DFT results

crystal & space group & theory & volume per atom [Å3/atom] \\
\hline
cubic ZrRuRhSn & F-43m & DFT-r2SCAN & 17 \\
hexagonal Mo₂GaB & P6₃/mmc & DFT-r2SCAN & 14 \\
rhombohedral CsSmSe₂ & R-3m & r2SCAN+rVV10 & 33 \\
orthorhombic CsMnUS₃ & Cmcm & r2SCAN+rVV10 & 27 \\